{"compound": "TaCrN", "space_group": "P31m", "system": "C substituting for N (site 2 of 2), 1 in 9", "method": "DFT-r2SCAN", "DOS within ~0.4 eV of E_F [states/eV per atom]": 0.658}
{"compound": "Mo5RuIrAl", "space_group": "Pmm2", "system": "neutral Mo vacancy (site 1 of 3), 32-atom cell", "method": "HISS", "DOS within ~0.4 eV of E_F [states/eV per atom]": 0.511}
{"compound": "W3Ta2S10", "space_group": "P1", "system": "oxygen substitutional on sulfur (site 10 of 10), site fraction 1/20", "method": "EV93", "DOS within ~0.4 eV of E_F [states/eV per atom]": 0.294}
{"compound": "AlB2-type MgB2", "system": "copper substitutional on magnesium, 12.5% Cu-doped", "method": "DFT-r2SCAN", "DOS within ~0.4 eV of E_F [states/eV per atom]": 0.208}
{"compound": "B2 CoAl", "space_group": "Pm-3m", "system": "Ni substituting for Co, 1 in 16", "method": "HSE03", "DOS within ~0.4 eV of E_F [states/eV per atom]": 0.332}
{"compound": "Zn12Ru3Fe", "space_group": "Amm2", "method": "DFT-PBEsol", "DOS within ~0.4 eV of E_F [states/eV per atom]": 0.419, "spin polarization near the Fermi level [%]": -11.28, "highest spin magnetic moment among all atomic sites [Bohr magnetons]": 1.997, "excess enthalpy over a mechanical mixture of I4/mmm RuZn3 and I4/mmm FeZn3 [meV per atom]": -3.101}
{"compound": "TaZr2HfN4", "space_group": "P-6m2", "method": "DFT-HSE06", "DOS within ~0.4 eV of E_F [states/eV per atom]": 0.267}
{"compound": "ZrNi4Ga", "space_group": "F-43m", "system": "Cd substituting for Ga, 1 in 4", "method": "DFT (LDA)", "DOS within ~0.4 eV of E_F [states/eV per atom]": 0.809}
{"compound": "BiAu3Pd12", "space_group": "P4/mmm", "system": "neutral gold vacancy (site 2 of 2), cell size N_atoms = 32", "method": "rev-vdW-DF2", "DOS within ~0.4 eV of E_F [states/eV per atom]": 1.118}
{"compound": "Al6Ag6La", "space_group": "C2/m", "system": "neutral boron in an interstitial position, cell size N_atoms = 26", "method": "DFT-HSE06", "DOS within ~0.4 eV of E_F [states/eV per atom]": 0.238}
{"compound": "BiSc2Ba3O9", "space_group": "P-3m1", "method": "DFT-HSE06", "DOS within ~0.4 eV of E_F [states/eV per atom]": 0.472}
{"compound": "ZnNbF6", "space_group": "P312", "system": "neutral F interstitial, 24-atom cell", "method": "DFT-PBEsol", "DOS within ~0.4 eV of E_F [states/eV per atom]": 0.666}
{"compound": "Zr3Ti3Ge2P", "space_group": "P-62m", "system": "neutral B interstitial, 27-atom cell", "method": "DFT-r2SCAN", "DOS within ~0.4 eV of E_F [states/eV per atom]": 0.469}
{"compound": "Co2B", "space_group": "I4/mcm", "system": "indium substitutional on cobalt, site fraction 1/16", "method": "DFT-r2SCAN", "DOS within ~0.4 eV of E_F [states/eV per atom]": 0.648, "spin polarization near the Fermi level [%]": -59.29, "cell spin magnetic moment [Bohr magnetons]": 18.07, "highest spin magnetic moment among all atomic sites [Bohr magnetons]": 1.586}
{"compound": "CaScZn4", "space_group": "F-43m", "system": "Lu substituting for Sc, 1 in 4", "method": "vdW-DF", "DOS within ~0.4 eV of E_F [states/eV per atom]": 0.530}
{"compound": "TiMnIr2Co2Al2", "space_group": "P-4m2", "system": "neutral Ti-on-Al antisite (site 2 of 2), 32-atom cell", "method": "DFT-PBEsol", "DOS within ~0.4 eV of E_F [states/eV per atom]": 0.361, "spin polarization near the Fermi level [%]": 36.56, "cell spin magnetic moment [Bohr magnetons]": 20.98, "highest spin magnetic moment among all atomic sites [Bohr magnetons]": 3.138}
{"compound": "Ga2ZnAuSc4", "space_group": "R-3m", "system": "cadmium substitutional on zinc, site fraction 1/4", "method": "rev-vdW-DF2", "DOS within ~0.4 eV of E_F [states/eV per atom]": 0.751}
{"compound": "GaCo3Mn2", "space_group": "P-3m1", "system": "neutral cobalt on the gallium site, cell size N_atoms = 36", "method": "SOGGA", "DOS within ~0.4 eV of E_F [states/eV per atom]": 0.784, "spin polarization near the Fermi level [%]": 45.29, "cell spin magnetic moment [Bohr magnetons]": 53.04, "highest spin magnetic moment among all atomic sites [Bohr magnetons]": 2.692}
{"compound": "TcUC2", "space_group": "Pnma", "method": "MS-PBEl", "DOS within ~0.4 eV of E_F [states/eV per atom]": 1.172}
{"compound": "Pd4SiP", "space_group": "Fddd", "system": "lead substitutional on silicon, site fraction 1/4", "method": "DFT-PBEsol", "DOS within ~0.4 eV of E_F [states/eV per atom]": 0.496}
{"compound": "cubic perovskite CuKF3", "system": "chlorine substitutional on fluorine, 16.7% Cl-doped", "method": "rVV10", "DOS within ~0.4 eV of E_F [states/eV per atom]": 0.319}
{"compound": "Al8Ag4Y", "space_group": "C2/m", "system": "neutral silver vacancy, cell size N_atoms = 26", "method": "vdW-DF3-opt1", "DOS within ~0.4 eV of E_F [states/eV per atom]": 0.321}
{"compound": "In4AgNi", "space_group": "P4/mmm", "method": "vdW-DF3-opt2", "DOS within ~0.4 eV of E_F [states/eV per atom]": 0.418}
{"compound": "AlPt2ScCa", "space_group": "I-4m2", "method": "TASK", "DOS within ~0.4 eV of E_F [states/eV per atom]": 0.478}